DFT results

(11-20) KBiSeTe surface (R3m), 4.4 Å film | hybrid DFT (HSE06) | E_surf: 0.17 J/m^2
(100) Au6In2Sn surface (C2/m), 8.7 Å film | hybrid DFT (HSE06) (remark: doubtful: it includes the strain energy of another functional's geometry) | E_surf: 0.70 J/m^2
(010) Ba2SrAl2As4 surface (C2/m), 6.2 Å film | r2SCAN+D3(BJ) (remark: doubtful: it includes the strain energy of another functional's geometry) | E_surf: 1.03 J/m^2
(10-10) Ag2CrO2 surface (P-3m1), 5.0 Å film | MS-B86bl (remark: doubtful: it includes the strain energy of another functional's geometry) | E_surf: 0.96 J/m^2
(11-20) Ti2PtAgAl2 surface (P-6m2), 4.4 Å film | DFT-PBEsol | E_surf: 1.74 J/m^2
(001) TiGeO4 surface (P21/c), 4.9 Å film | rigid-ion Morse (force field) | E_surf: 1.82 J/m^2
Ni3Au2CuSn6 (P-3m1), (10-10) surface, 10.6 Å film | SG4 (remark: doubtful: it includes the strain energy of another functional's geometry) | E_surf: 1.11 J/m^2
(001) Hf2NiC surface (Cmcm), 6.7 Å film | vdW-DF3-opt2 (remark: doubtful: it includes the strain energy of another functional's geometry) | E_surf: 2.75 J/m^2
(001) TaPt3Ni surface (C2/c), 8.9 Å film | HSE12s (remark: doubtful: it includes the strain energy of another functional's geometry) | E_surf: 2.19 J/m^2
(11-20) FeIr2Pd surface (R-3m), 8.1 Å film | SevenNet-l3i5 (machine-learned potential) | E_surf: 1.68 J/m^2
powellite (calcium molybdate), (001)-oriented surface, 8.5 Å film | SevenNet-l3i5 (machine-learned potential) | E_surf: 0.38 J/m^2
(001) LiBeN surface (P21/c), 9.4 Å film | DFT (r2SCAN) | E_surf: 2.65 J/m^2